First-principles data

the reaction Si2Cl6* → SiCl2SiCl3* + Cl* on Si-terminated TaSi2(10-12) by harmonic transition-state theory on rev-vdW-DF2 (remark: this method missed its lab check on barriers) => log10 of the forward rate constant in s⁻¹ at 200 °C 8.9, log10 of the forward rate constant in s⁻¹ at 300 °C 9.5, log10 of the forward rate constant in s⁻¹ at 400 °C 9.9, log10 k_b (s⁻¹ per site, unit coverages) at 300 °C -1.4, log10 of the reaction probability per incident gas molecule at 300 °C -3.4
CH₂CHC(C)O(ads) → CHCHC(C)O(ads) + H(ads) on the Mo(321) surface by harmonic transition-state theory on r²SCAN+rVV10//rev-vdW-DF2 (remark: the same calculation in rev-vdW-DF2 missed its lab check on barriers) => log10 of the forward rate constant in s⁻¹ at 200 °C 10.8, log10 of the forward rate constant in s⁻¹ at 300 °C 11.1, log10 of the forward rate constant in s⁻¹ at 400 °C 11.4, log10 k_b (s⁻¹ per site, unit coverages) at 300 °C 4.4
reaction Rh(acac)(CO)2* → Rh(acac)(CO)* + CO* on Rh(111) precovered with 23.5 B per nm², 1.57 nm² cell, acac: acetylacetonate by harmonic transition-state theory on rev-vdW-DF2 (remark: this method missed its lab check on clean surfaces' barriers; the surface itself rearranges; the layer has a lower arrangement that the search missed; the search may have missed a lower arrangement of the layer; only an estimate, as no saddle converged; may be too fast, as any rise to the separated fragments isn't counted) => log10 of the forward rate constant in s⁻¹ at 200 °C 2.5, log10 of the forward rate constant in s⁻¹ at 300 °C 4.5, log10 of the forward rate constant in s⁻¹ at 400 °C 5.8
reaction CpH* → (Cp)* + H* on Al/Ni-terminated NiAl(110) precovered with 6.4 Al(CH3) per nm², A = 0.94 nm² by harmonic transition-state theory on optB88-vdW//rev-vdW-DF2 (remark: the same calculation in rev-vdW-DF2 missed its lab check on clean surfaces' barriers; the layer rearranges into a higher form than its reference, and a lower one may exist) => log10 of the forward rate constant in s⁻¹ at 200 °C -14.7, log10 of the forward rate constant in s⁻¹ at 300 °C -10.2, log10 of the forward rate constant in s⁻¹ at 400 °C -7.1, log10 k_b (s⁻¹ per site, unit coverages) at 300 °C -0.8, log10 of the unblocked reaction probability per gas-surface encounter at 300 °C (no blocking by the layer) -22.8
splitting of chemisorbed CH₃CH(CH₂)NC(CH₃)NCH(CH₃)CH₃ into adsorbed CH₃CH(CH₃)NC(CH₃)NC(CH₂)CH₃ and a hydrogen adatom on Al-terminated θ-CuAl₂(001) by harmonic transition-state theory on rev-vdW-DF2 (remark: this method missed its lab check on barriers) => log10 of the forward rate constant in s⁻¹ at 200 °C 4.2, log10 of the forward rate constant in s⁻¹ at 300 °C 5.7, log10 of the forward rate constant in s⁻¹ at 400 °C 6.9, log10 k_b (s⁻¹ per site, unit coverages) at 300 °C 7.5
reaction Al(acac)(CH3)2* → Al(acac)(CH3)* + CH3* on Al/Sc-terminated Al3Sc(111), acac: acetylacetonate by harmonic transition-state theory on rev-vdW-DF2 (remark: this method missed its lab check on barriers) => log10 of the forward rate constant in s⁻¹ at 200 °C 4.2, log10 of the forward rate constant in s⁻¹ at 300 °C 5.9, log10 of the forward rate constant in s⁻¹ at 400 °C 7.1, log10 k_b (s⁻¹ per site, unit coverages) at 300 °C 5.2, log10 of the reaction probability per incident gas molecule at 300 °C -1.0
RuO₃* → RuO₂* + O* on Ru(0001) already carrying 7.9 × 10¹⁴ CO/cm², A = 1.02 nm² by harmonic transition-state theory on RPBE//rev-vdW-DF2 => log10 of the forward rate constant in s⁻¹ at 200 °C 13.0, log10 of the forward rate constant in s⁻¹ at 300 °C 13.1, log10 of the forward rate constant in s⁻¹ at 400 °C 13.1, log10 k_b (s⁻¹ per site, unit coverages) at 300 °C 8.2
HCHO(ads) → HCO(ads) + H(ads) on the Co(0001) surface by harmonic transition-state theory on optB88-vdW//rev-vdW-DF2 (remark: the same calculation in rev-vdW-DF2 missed its lab check on barriers) => log10 of the forward rate constant in s⁻¹ at 200 °C 11.6, log10 of the forward rate constant in s⁻¹ at 300 °C 11.9, log10 of the forward rate constant in s⁻¹ at 400 °C 12.1, log10 k_b (s⁻¹ per site, unit coverages) at 300 °C 8.7, log10 of the reaction probability per incident gas molecule at 300 °C 0.0
CF₃C(O)CC(O)O(ads) → CF₃C(O)CCO(ads) + O(ads) on the Cu(111) surface by harmonic transition-state theory on RPBE//rev-vdW-DF2 => log10 of the forward rate constant in s⁻¹ at 200 °C 9.0, log10 of the forward rate constant in s⁻¹ at 300 °C 9.7, log10 of the forward rate constant in s⁻¹ at 400 °C 10.3, log10 k_b (s⁻¹ per site, unit coverages) at 300 °C 8.3
reaction of adsorbed Mo(NH₃)Cl₃ to form adsorbed Mo(HCl)(NH₂)Cl₂ at the molybdenum/nitrogen-terminated (001) face of beta-phase Mo₂N by harmonic transition-state theory on optB88-vdW//rev-vdW-DF2 (remark: the same calculation in rev-vdW-DF2 missed its lab check on barriers; the surface itself rearranges; the barrier may be far too high, as the path may not begin at the reactant's lowest pose; only an estimate, as no saddle converged) => log10 of the forward rate constant in s⁻¹ at 200 °C -2.3, log10 of the forward rate constant in s⁻¹ at 300 °C 0.4, log10 of the forward rate constant in s⁻¹ at 400 °C 2.4, log₁₀ of the backward rate constant k_b (s⁻¹) at 300 °C 10.4
surface reaction SiH₃CH₂CHCH₂(a) → CH₂CHCH₂(a) + SiH₃(a) over Si-terminated PtSi(011) (axes b < a < c) by harmonic transition-state theory on r²SCAN+rVV10//rev-vdW-DF2 (remark: the same calculation in rev-vdW-DF2 missed its lab check on barriers) => log10 of the forward rate constant in s⁻¹ at 200 °C 1.3, log10 of the forward rate constant in s⁻¹ at 300 °C 3.4, log10 of the forward rate constant in s⁻¹ at 400 °C 4.9, log10 k_b (s⁻¹ per site, unit coverages) at 300 °C -3.0, log10 of the reaction probability per incident gas molecule at 300 °C 0.0
SiCl₂* → SiCl* + Cl* on the Si-terminated C54-TiSi₂(111) surface by harmonic transition-state theory on rev-vdW-DF2 (remark: this method missed its lab check on barriers; the saddle has no imaginary mode on a rigid slab; the surface itself rearranges) => log10 of the forward rate constant in s⁻¹ at 200 °C 7.1, log10 of the forward rate constant in s⁻¹ at 300 °C 8.0, log10 of the forward rate constant in s⁻¹ at 400 °C 8.6, log10 k_b (s⁻¹ per site, unit coverages) at 300 °C 9.2, log10 of the reaction probability per incident gas molecule at 300 °C 0.0
AlHCl_ads → AlCl_ads + H_ads on aluminum-terminated Al₃Ta(110) by harmonic transition-state theory on optB88-vdW//rev-vdW-DF2 (remark: the same calculation in rev-vdW-DF2 missed its lab check on barriers) => log10 of the forward rate constant in s⁻¹ at 200 °C 6.7, log10 of the forward rate constant in s⁻¹ at 300 °C 7.9, log10 of the forward rate constant in s⁻¹ at 400 °C 8.8
the reaction CH2C(C)CH2* → CH2CC* + CH2* on N-terminated ε-TaN(10-11) by harmonic transition-state theory on optB88-vdW//rev-vdW-DF2 (remark: the same calculation in rev-vdW-DF2 missed its lab check on barriers) => log10 of the forward rate constant in s⁻¹ at 200 °C -0.8, log10 of the forward rate constant in s⁻¹ at 300 °C 1.7, log10 of the forward rate constant in s⁻¹ at 400 °C 3.5, log10 k_b (s⁻¹ per site, unit coverages) at 300 °C -6.7
AlH(CH₃)F(ads) → Al(CH₃)F(ads) + H(ads) on IrAl(110) with mixed Al/Ir termination by harmonic transition-state theory on rev-vdW-DF2 (remark: this method missed its lab check on barriers; a bond is so stretched that an adsorbate may be little more than its pieces; no saddle was found on the path) => log10 of the forward rate constant in s⁻¹ at 200 °C 11.6, log10 of the forward rate constant in s⁻¹ at 300 °C 12.0, log10 of the forward rate constant in s⁻¹ at 400 °C 12.3
C₂H₆* → 2 CH₃* on Ir(211) by harmonic transition-state theory on rev-vdW-DF2 (remark: this method missed its lab check on barriers) => log10 of the forward rate constant in s⁻¹ at 200 °C -2.0, log10 of the forward rate constant in s⁻¹ at 300 °C 0.5, log10 of the forward rate constant in s⁻¹ at 400 °C 2.3, log10 k_b (s⁻¹ per site, unit coverages) at 300 °C -6.8, log10 of the reaction probability per incident gas molecule at 300 °C -10.8